Computed values

1. orthorhombic Mg6 Pd2 Sn1 [Immm]: r2SCAN meta-GGA interband imaginary permittivity ε″ at 3 eV 7.6, interband imaginary permittivity ε″ at 5 eV 3.1